1. Rb8H3S [R-3m]: r2SCAN+rVV10 cell volume per atom 46.9 Å3/atom
2. BC35N2 [Cm]: HSE06 theoretical E_gap 0.00 eV
3. monoclinic CoFe3MnAs4 [Cm, No. 8]: r2SCAN G-modulus 31 GPa, E 82 GPa
4. orthorhombic Y14LiNaSi16 [Pmm2, No. 25]: r2SCAN K_0 77 GPa
5. orthorhombic ScGe (scandium monogermanide) [Cmcm, No. 63], (1 0 1) slab: r2SCAN E_vac − E_F 4.10 eV
6. Cs2AuI5 [I4mm]: r2SCAN+rVV10, without spin-orbit coupling, averaged at 300 K, over all directions average effective mass of holes 0.44 m_e
7. tetragonal Pd27Rh3Y10 [I4, No. 79]: r2SCAN mass per unit volume 9.89 g/cm^3, energy relative to competing phases 29 meV atom⁻¹, cohesive energy 5.03 eV/atom, D(E_F) 0.47 per eV per atom
8. trigonal WSeS (tungsten sulfide selenide) [P-3m1, No. 164]: r2SCAN+rVV10 K_0 55 GPa
9. orthorhombic GaFe [Pmna, No. 53]: r2SCAN G-modulus 55 GPa, E 145 GPa
10. Ca3WO6 [P21/c], (001) surface: r2SCAN+rVV10 (remark: from the mean of two faces 1.0 eV apart; about 0.8 eV more on a face of like energy) ionisation potential from a semi-local functional 5.85 eV, electron affinity (semilocal DFT) 2.22 eV
11. trigonal Cd3Pm2F12 [P-3, No. 147], H interstitial (H_i): the study of a defect in HSE06 (with r2SCAN+rVV10's lattice and size correction) (remark: 4f levels left out) HSE06 defect acceptor level above the VBM 5.66 eV, HSE06 defect formation energy of interstitial hydrogen in the +1 charge state (Fermi level at the VBM, H2 gas reservoir) -3.70 eV
12. rhombohedral Ca4Ga6O14 [R3m, No. 160]: r2SCAN E_ST (hole) 1.60 eV, self-trapped hole (STH) level above E_v 3.11 eV